Within r2SCAN+rVV10, the etch step (*O)3ZrF + HCl(g) → (*O)2ZrClF···*OH (HCl adding across the Zr-O back bond; Zr in place of the reacting Si atom) on α-cristobalite SiO2(101) with 4.9 single silanols per nm² (1.63 nm² cell) (remark: charges from the smooth valence density) is found to have a total Bader charge of the gas-derived atoms at the transition state of -0.03 e and a total Bader charge of the gas-derived atoms in the adsorbed product state of 0.01 e.